First-principles data

We ran HISS+SOC on the (100) surface of ZrAu3 (Pmmn) (7.2 Å film) and found that its calculated bandgap is 0.0 eV.

When a Te_{S} center in SnS2 (Fd-3m, No. 227) (1 out of 32) is calculated with DFT-LDA, the ΔE_sub is 0.9 eV.

We ran OFR2 on a neutral Ta interstitial in Ta2CSi (P63/mmc) (32-atom cell, from the pure elements) (remark: doubtful: it includes the strain energy of another functional's geometry) and found that its formation energy E_f is 2.5 eV.

When a 2D sheet of ordered HfS1.5Se0.5 (P-3m1, No. 164) (2L) is calculated with r2SCAN+D3(BJ), the ionization potential (IP) is 6.4 eV.